Computed values

Task: estimate the r2SCAN meta-GGA result for Rh2Pt8Sn (space group C2/m).
Answer: asymmetry parameter of the electric field gradient at Rh 0.16

Task: estimate the r2SCAN meta-GGA result for VCu5Au6 (space group Immm).
Answer: asymmetry parameter of the electric field gradient at V 0.63

Task: estimate the r2SCAN meta-GGA result for La2TcPt3Si4 (space group P-4m2).
Answer: asymmetry parameter of the electric field gradient at La 0.22 and main component V_zz of the EFG tensor at Tc 4.13 ×10²¹ V/m²

Task: estimate the r2SCAN meta-GGA result for Mo2Ir5Pd (space group Amm2).
Answer: asymmetry parameter of the electric field gradient at Pd 0.03